Simulation summary

fluorite-type cobalt disilicide in #225 | DFT (PBE) | average DOS within approximately ±0.2 eV of the Fermi level: 0.341 states/eV per atom | Fermi-surface average of v_F: 7.435 10⁵ m/s
TiAlN2 in P3m1, (11-20) surface, 7.9 Å film | DFT (LDA) | average DOS within approximately ±0.2 eV of the Fermi level: 0.418 states/eV per atom
orthorhombic platinum palladium silicide (PtPdSi2) in #26, (010) surface, film 18.2 angstroms in thickness | DFT (PBE) | average DOS within approximately ±0.2 eV of the Fermi level: 0.416 states/eV per atom
VNiP in F-43m, (110) surface, 5.7 Å film | DFT (PBEsol) | average DOS within approximately ±0.2 eV of the Fermi level: 0.927 states/eV per atom | spin polarization around the Fermi energy: 45.39 % | largest atomic spin magnetic moment: 1.400 Bohr magnetons
gamma titanium aluminide, (110) surface, film 10.0 angstroms in thickness | DFT (PBEsol) | average DOS within approximately ±0.2 eV of the Fermi level: 0.865 states/eV per atom
tantalum niobium nitride (Ta2NbN3), (10-10) surface slab, ~14 Å thick, indexed on the ordered crystal's axes, outermost N replaced by C | DFT (PBEsol) | average DOS within approximately ±0.2 eV of the Fermi level: 0.324 states/eV per atom
Fe2Co in Fmmm, (001) surface, 12.1 Å film | PW91 | average DOS within approximately ±0.2 eV of the Fermi level: 0.789 states/eV per atom | spin polarization around the Fermi energy: -51.78 % | largest atomic spin magnetic moment: 2.710 Bohr magnetons
orthorhombic ordered Mg0.5Zn0.5 in #59, (100) surface, film 6.2 angstroms in thickness | DFT (PBEsol) (remark: doubtful) | average DOS within approximately ±0.2 eV of the Fermi level: 0.349 states/eV per atom
rock-salt titanium nitride, (001) surface, film 14.7 angstroms in thickness | vdW-DF-C09 | average DOS within approximately ±0.2 eV of the Fermi level: 0.436 states/eV per atom
cubic TiMoRe2 intermetallic in #225 | r²SCAN+SOC | average DOS within approximately ±0.2 eV of the Fermi level: 0.305 states/eV per atom | Fermi-surface average of v_F: 3.580 10⁵ m/s
orthorhombic niobium molybdenum silicide (NbMoSi4) in #65 | DFT (PBEsol) | average DOS within approximately ±0.2 eV of the Fermi level: 0.286 states/eV per atom
RuNi2Si6 in Immm, (001) surface, 5.8 Å film | DFT (r2SCAN) | average DOS within approximately ±0.2 eV of the Fermi level: 0.435 states/eV per atom